{"formula": "MgO2", "sg": "Pa-3", "case": "Cl on O's site", "xc": "r2SCAN with HSE06 band edges", "number of unpaired electrons in the +1 charge state": 0.00, "number of unpaired electrons in the 0 charge state": 1, "number of unpaired electrons in the -1 charge state": 0.00}